At the r2SCAN level, Ba6Sn2Ge (P-62m) shows a volume of 42 Å³/atom.
At the r2SCAN level, Zr$_3$Mg$_3$Sc$_2$ (Amm2) shows a nearest neighbours (Zr–Zr) of 3.03 Å, a nearest neighbours (Mg–Mg) of 3.05 Å, a nearest neighbours (Sc–Mg) of 3.15 Å and a nearest neighbours (Sc–Zr) of 3.15 Å.
At the r2SCAN level, Bi$_2$YLi$_3$ (P$\bar{3}$m1) shows an interband onset of 1.07 eV, a sunlight absorbed by an opaque piece of 57 %, a daylight through a 10 nm film of 30 %, a width of hyperbolic range of 0.00 eV and a mean interband ε2 from 800 to 2500 nm of 2.8.
At the r2SCAN level, Ga$_8$Ir$_3$Dy$_3$ (Immm) shows a colour CIELAB (L*) of 76, a colour CIELAB (a*) of -1, a colour CIELAB (b*) of 2 and a colour CIELAB (C*) of 2.
According to r2SCAN, Pd$_8$LaCa$_3$ (R3m) has a mean Bader charge (Ca) of 1.36 e, a mean Bader charge (La) of 1.48 e and a mean Bader charge (Pd) of -0.70 e.
According to r2SCAN+rVV10, La$_8$GeP$_3$Te$_4$ (R$\bar{3}$m) has a colour CIELAB (L*) of 59, a colour CIELAB (a*) of -6, a colour CIELAB (b*) of -6 and a colour CIELAB (C*) of 9.
At the r2SCAN+rVV10 level, the 121Sb Mössbauer spectrum of La6Sb2Se3S (C2/m) shows an isomer shift against InSb (Sb) of 1.16 mm/s, a quadrupole coupling (Sb) of -0.37 mm/s, a field gradient Vzz (Sb) of 0.83 ×10²¹ V/m² and a field gradient's asymmetry (Sb) of 0.40.
According to r2SCAN, Ga$_3$Zn$_3$Pd$_2$Rh (P$\bar{6}$2m) has a theoretical band gap of 0.0 eV.
At the r2SCAN+rVV10 level, SnU$_2$Tl$_2$Se$_6$ (C2/m) shows a volume of 32 Å³/atom.
According to r2SCAN, Mg$_8$Sc$_2$Y (C2/m) has a nearest neighbours (Mg–Mg) of 2.98 Å, a nearest neighbours (Sc–Mg) of 3.05 Å and a nearest neighbours (Y–Mg) of 3.17 Å.
According to r2SCAN, Bi$_2$Pd$_8$La (Immm) has a mean Bader charge (La) of 1.62 e, a mean Bader charge (Pd) of -0.33 e and a mean Bader charge (Bi) of 0.52 e.
At the r2SCAN level, Pd$_2$Mg$_3$Y$_2$ (C2/m) shows a formation energy of -0.6 eV/atom.
At the r2SCAN+U level, LiCd2MoF8 (Cmmm) shows a hole mass (along a) of 3.4 m_e and a hole mass (along b) of 26 m_e.
According to r2SCAN+rVV10, RuLa$_7$Br$_{12}$ (R$\bar{3}$) has a hole mass (along c) of 3.4 m_e.
According to r2SCAN, KTl$_3$Se$_2$O$_6$ (P$\bar{3}$m1) has a hole mass (in the ab plane) of 8.7 m_e and a hole mass (along c) of 0.71 m_e.
At the r2SCAN level, Na$_2$Sb$_2$C$_2$O$_4$F$_6$ (C2/c) shows an elastic constant (C46) of -6.6 GPa.